DFT results

## alpha-quartz SiO₂, complex of a germanium-on-silicon substitution and a native oxygen interstitial, charge +1, spin 1/2, about C1 symmetry, nucleus: O with 1 O at 1.31 Å and 1 Si at 1.76 Å, part of the defect, 1.31 Å from the atom with the most spin
HSE06 hybrid DFT results
¹⁷O principal hyperfine coupling constant (smallest in magnitude): 34.2 MHz
oxygen-17 hyperfine interaction tensor eigenvalue with the middle absolute value: 37.9 MHz
largest-magnitude principal value of the ¹⁷O hyperfine tensor: -209 MHz
A_iso^core(¹⁷O): 66.5 MHz

## 4H-SiC, complex of a chlorine-on-carbon substitution and interstitial oxygen, 4H polytype, charge 0, spin 1/2, on the quasi-cubic site of C, about Cs symmetry, nucleus: O with 3 Si at 1.68 to 1.99 Å, part of the defect, 3.91 Å from the atom with the most spin
HSE06 hybrid DFT results
¹⁷O principal hyperfine coupling constant (smallest in magnitude): -2.05 MHz
oxygen-17 hyperfine interaction tensor eigenvalue with the middle absolute value: -2.29 MHz
largest-magnitude principal value of the ¹⁷O hyperfine tensor: -2.68 MHz
A_iso^core(¹⁷O): 0.05 MHz

## β-Si₃N₄ (P6₃/m), complex of an oxygen-on-nitrogen substitution and a phosphorus-on-silicon substitution, charge +1, spin 1/2, on the N site with 3 Si at a mean 1.73 Å, about Cs symmetry, nucleus: O with 2 Si at 1.65 Å, part of the defect, 3.04 Å from the atom with the most spin
HSE06 hybrid DFT results
remark: this charge is never the stable one
¹⁷O principal hyperfine coupling constant (smallest in magnitude): 0.28 MHz
oxygen-17 hyperfine interaction tensor eigenvalue with the middle absolute value: 0.67 MHz
largest-magnitude principal value of the ¹⁷O hyperfine tensor: 0.70 MHz
A_iso^core(¹⁷O): -0.04 MHz

## InGaZnO4 (P2/m), Sn on Ga's site next to interstitial O, Ga and Zn ordered in rows, charge 0, spin 1/2, about C1 symmetry, nucleus: O with 1 Ga at 1.84 Å, 2 Zn at 2.14 to 2.15 Å and 1 In at 2.38 Å, with the most spin
HSE06 hybrid DFT results
remark: this charge is never the stable one
¹⁷O principal hyperfine coupling constant (smallest in magnitude): 13.3 MHz
oxygen-17 hyperfine interaction tensor eigenvalue with the middle absolute value: 13.5 MHz
largest-magnitude principal value of the ¹⁷O hyperfine tensor: -248 MHz
A_iso^core(¹⁷O): 75.6 MHz

## corundum (Al₂O₃), complex of a magnesium-on-aluminum substitution and interstitial hydrogen, charge +1, spin 1/2, about C1 symmetry, nucleus: O with 4 Al at 1.87 to 2.03 Å, 2.46 Å from the atom with the most spin
HSE06 hybrid DFT results
remark: this charge is never the stable one
¹⁷O principal hyperfine coupling constant (smallest in magnitude): 2.80 MHz
oxygen-17 hyperfine interaction tensor eigenvalue with the middle absolute value: 2.91 MHz
largest-magnitude principal value of the ¹⁷O hyperfine tensor: -64.5 MHz
A_iso^core(¹⁷O): 18.6 MHz

## monoclinic ZrO₂, nitrogen-on-oxygen substitution, charge 0, spin 1/2, on the O site with 3 Zr at a mean 2.09 Å, about C1 symmetry, nucleus: O with 3 Zr at 2.04 to 2.17 Å, 2.79 Å from the atom with the most spin
HSE06 hybrid DFT results
remark: this charge is never the stable one
¹⁷O principal hyperfine coupling constant (smallest in magnitude): -5.58 MHz
oxygen-17 hyperfine interaction tensor eigenvalue with the middle absolute value: -5.87 MHz
largest-magnitude principal value of the ¹⁷O hyperfine tensor: -22.8 MHz
A_iso^core(¹⁷O): 4.61 MHz

## HfO2 (Pca21), N on O's site, charge +2, spin 1/2, on the O site with 3 Hf at a mean 2.10 Å, about C1 symmetry, nucleus: O with 3 Hf at 2.05 to 2.14 Å, 2.54 Å from the atom with the most spin
HSE06 hybrid DFT results
remark: the electron may be partly the host's own
¹⁷O principal hyperfine coupling constant (smallest in magnitude): -4.50 MHz
oxygen-17 hyperfine interaction tensor eigenvalue with the middle absolute value: -4.86 MHz
largest-magnitude principal value of the ¹⁷O hyperfine tensor: -22.3 MHz
A_iso^core(¹⁷O): 4.69 MHz

## tetragonal GeO₂, missing oxygen atom, charge +1, spin 1/2, about C2v symmetry, nucleus: O with 3 Ge at 1.88 to 1.90 Å, 1.9 Å from the atom with the most spin, mean of 4 alike
HSE06 hybrid DFT results
remark: this charge is never the stable one
¹⁷O principal hyperfine coupling constant (smallest in magnitude): -39.5 MHz
oxygen-17 hyperfine interaction tensor eigenvalue with the middle absolute value: -39.8 MHz
largest-magnitude principal value of the ¹⁷O hyperfine tensor: -54.5 MHz
A_iso^core(¹⁷O): 3.18 MHz

## wurtzite ZnO (P6₃mc), phosphorus-on-oxygen substitution, charge 0, spin 1/2, about C1 symmetry, nucleus: O with 4 Zn at 1.96 to 1.98 Å, 3.3 Å from the atom with the most spin
HSE06 hybrid DFT results
¹⁷O principal hyperfine coupling constant (smallest in magnitude): -6.03 MHz
oxygen-17 hyperfine interaction tensor eigenvalue with the middle absolute value: -6.24 MHz
largest-magnitude principal value of the ¹⁷O hyperfine tensor: -20.6 MHz
A_iso^core(¹⁷O): 3.91 MHz

## bixbyite In2O3 (Ia-3), N on O's site next to N on O's site, charge +1, spin 1/2, about C2 symmetry, nucleus: O with 4 In at 2.13 to 2.24 Å, 2.77 Å from the atom with the most spin, mean of 2 alike
HSE06 hybrid DFT results
¹⁷O principal hyperfine coupling constant (smallest in magnitude): -10.7 MHz
oxygen-17 hyperfine interaction tensor eigenvalue with the middle absolute value: -11.0 MHz
largest-magnitude principal value of the ¹⁷O hyperfine tensor: -23.9 MHz
A_iso^core(¹⁷O): 3.29 MHz

## beta-Ga₂O₃, complex of a magnesium-on-gallium substitution and a missing oxygen atom, charge 0, spin 1/2, on the O site with 3 Ga at a mean 1.91 Å and the Ga site with 6 O at a mean 2.00 Å, about C1 symmetry, nucleus: O with 3 Ga at 1.84 to 1.95 Å, 1.84 Å from the atom with the most spin
HSE06 hybrid DFT results
remark: this charge is never the stable one
¹⁷O principal hyperfine coupling constant (smallest in magnitude): -37.9 MHz
oxygen-17 hyperfine interaction tensor eigenvalue with the middle absolute value: -38.5 MHz
largest-magnitude principal value of the ¹⁷O hyperfine tensor: -68.8 MHz
A_iso^core(¹⁷O): 7.55 MHz

## monoclinic HfZrO₄ (Pc), native oxygen interstitial, polar orthorhombic phase, Hf and Zr in alternate (001) planes, charge +1, spin 1/2, about C1 symmetry, nucleus: O with 2 Hf at 2.06 to 2.16 Å and 1 Zr at 2.14 Å, 2.54 Å from the atom with the most spin
HSE06 hybrid DFT results
remark: this charge is never the stable one
¹⁷O principal hyperfine coupling constant (smallest in magnitude): -2.56 MHz
oxygen-17 hyperfine interaction tensor eigenvalue with the middle absolute value: -2.71 MHz
largest-magnitude principal value of the ¹⁷O hyperfine tensor: -20.6 MHz
A_iso^core(¹⁷O): 4.83 MHz

## C-type Y₂O₃, fluorine-on-oxygen substitution, charge 0, spin 1/2, about C1 symmetry, nucleus: O with 4 Y at 2.22 to 2.29 Å, 2.22 Å from the atom with the most spin
HSE06 hybrid DFT results
remark: this charge is never the stable one
¹⁷O principal hyperfine coupling constant (smallest in magnitude): -9.68 MHz
oxygen-17 hyperfine interaction tensor eigenvalue with the middle absolute value: -10.1 MHz
largest-magnitude principal value of the ¹⁷O hyperfine tensor: -18.5 MHz
A_iso^core(¹⁷O): 1.53 MHz